Simulation summary

compound & space group & system & theory & remark & result \\
\hline
Ga5As4Sb & Cm & - & DFT (PBEsol) & - & lattice constant a 7.060 Å; lattice constant b 12.29 Å; lattice constant c 16.88 Å \\
MgCdSSe & Pm & - & DFT (LDA) & doubtful & hole mass (harmonic mean over directions) 0.655 m_e \\
Y$_5$PdTe$_4$ & I4/m & - & DFT (PBEsol) & - & formation energy -1.26 eV/atom \\
(010)-oriented Sr$_2$CaGa$_2$Ge$_2$ surface & Immm & 4.6 Å film & DFT (r2SCAN) & - & density of states within about 0.2 eV of the Fermi level 0.821 states/eV per atom \\